{"compound": "wurtzite AlN", "space_group": "P63mc", "system": "Ga on Al's site next to Ti on Al's site, charge 0, spin 1/2, about C1 symmetry, nucleus: Al with 4 N at 1.87 to 1.89 Å, 3.19 Å from the atom with the most spin", "method": "HSE06", "quadrupole coupling eQVzz/h of ²⁷Al [MHz]": 1.90, "field-gradient asymmetry η": 0.62, "net spin on the atom (in its Voronoi cell) [electrons]": 0.004, "net s spin on the atom (in its PAW sphere) [electrons]": 0.001, "net p spin on the atom (in its PAW sphere) [electrons]": 0.001, "net d spin on the atom (in its PAW sphere) [electrons]": 0.001}